* reaction RuO(Cp)* → Ru(Cp)* + O* on Ru(10-15): r2SCAN+rVV10//rev-vdW-DF2 (remark: this method puts whole depositions too far uphill) reaction energy for separately adsorbed reactants and products -0.80 eV